DFT-PBE run on Co2NbScSb2 in Cm, #8 finished: atomic volume = 18.1 Å3/atom
DFT (r2SCAN) run on CrCoPr2O6 in P21/c, #14 finished: atomic volume = 11.3 Å3/atom
DFT (r2SCAN) run on cupromolybdite (Mo2Cu3O9) finished: total magnetic moment per atom = 0.00 Bohr magnetons per atom
hybrid DFT (HSE06) run on LiNbB2O6 in R-3, #148 finished: E_f = -2.53 eV atom⁻¹